DFT results

formula & symmetry & system & method & remark & result \\
\hline
(01$\bar{1}$1) BaSn$_2$ surface & P$\bar{3}$m1, No. 164 & Sn-terminated, with Ba beneath & DFT (r2SCAN) & - & work function φ 3.68 eV \\
Br$_6$CaLiY & P$\bar{3}$1c, No. 163 & Mg substituting for Y (MgY) & r2SCAN+rVV10 with HSE06 band edges & further charges may be stable & no. of unpaired e⁻ (charge 0) 1; no. of unpaired e⁻ (charge -1) 0.00 \\
P-phase Cu₂MoS₄ & - & substitutional Tm impurity at the Cu site, growth conditions giving the lowest defect formation energy & r2SCAN+rVV10 with HSE06 band edges & further charges may be stable & formation energy (charge +2, Fermi level at VBM) 1.59 eV; formation energy (charge +1, Fermi level at VBM) 2.25 eV; formation energy (charge 0, Fermi level at VBM) 3.71 eV \\
Sr3GeN3 & R-3 & (0001) surface, ending in 3 Sr over Ge & DFT (r2SCAN) & - & Sr surface-atom displacement along the outward normal, referenced to the slab center -0.14 Å \\